According to r²SCAN, the (101) surface of CrSeS (Imma) (slab: large) has an E$_{ads}$ of COOH (r2SCAN) of -1.75 eV, an E$_{ads}$ of HCOO (r2SCAN) of -1.52 eV and an E$_{ads}$(COOH) − E$_{ads}$(HCOO) (r2SCAN) of -0.23 eV.